Simulation summary

Task: estimate the DFT-LDA result for hexagonal Co<sub>3</sub>Si<sub>2</sub> (space group P-6m2).
Answer: magnetic moment 0.17 Bohr magnetons per atom

Task: estimate the DFT (r2SCAN) result for orthorhombic Zr<sub>2</sub>NbCN<sub>2</sub> (space group Imm2).
Answer: heat of formation -1.50 eV/atom